Task: estimate the r2SCAN meta-GGA result for Gd3NbO7 (Cmcm).
Answer: ρ 7.49 g/cm^3, energy above the lowest-energy combination of other phases -5 meV/atom and cohesive energy 7.05 eV atom⁻¹